NpAu2Si2 [I4/mmm], (100) surface, 4.2 Å film
functional: DFT (LDA)
WF: 4.56 eV

dicobalt carbide [Pnnm, orthorhombic], (1 1 0) slab, thickness t = 12.2 Å
functional: DFT-PBEsol
WF: 4.43 eV

UWC2 [Pnma], (001) surface, 16.5 Å film
functional: LDA+SOC
WF: 5.06 eV

MgIn2 [C2/c, monoclinic], (0 0 1) slab, thickness t = 13.7 Å
functional: hybrid DFT (HSE06)
WF: 3.94 eV

Ti4VGe3 [I4/mcm, tetragonal], (1 0 1) slab, thickness t = 11.1 Å
functional: DFT (LDA)
WF: 3.95 eV

1T-TiSSe [P3m1], sheet, 3 layers
functional: r²SCAN+D3(BJ)
WF: 5.58 eV

LaCoGe3 [I4mm, tetragonal], (1 0 0) slab, thickness t = 8.6 Å
functional: hybrid DFT (HSE06)
WF: 4.10 eV

Pt5NiCu6 [Immm, orthorhombic], (0 0 1) slab, thickness t = 11.4 Å
functional: hybrid DFT (HSE06)
remark: doubtful
WF: 5.09 eV

Hf5Te4 [I4/m], (101) surface, 7.0 Å film
functional: DFT (r2SCAN)
WF: 3.84 eV

Zr2TiC2 [C2/m, monoclinic], (0 1 0) slab, thickness t = 7.0 Å
functional: DFT-PBEsol
WF: 3.75 eV

Mg4LaIr2 [P42/mnm], (100) surface, 4.2 Å film
functional: DFT-PBEsol
WF: 3.48 eV

BaSr2RhO5 [Immm, orthorhombic], (0 1 0) slab, thickness t = 5.9 Å
functional: DFT (r2SCAN)
WF: 3.43 eV

Cu2Ru3O8 [C2/m, monoclinic], (1 0 0) slab, thickness t = 4.7 Å
functional: DFT (r2SCAN)
remark: doubtful
WF: 5.38 eV

Mn2Rh3Sb [P-3m1], (10-10) surface, 15.0 Å film
functional: DFT-PBEsol
WF: 4.22 eV

IrCo [P-6m2, hexagonal], (11-20) slab, thickness t = 5.3 Å
functional: DFT-PBEsol
WF: 5.01 eV

Y2InSn2 [P4/mbm, tetragonal], (1 0 0) slab, thickness t = 15.4 Å
functional: r²SCAN+D3(BJ)-ATM
WF: 3.39 eV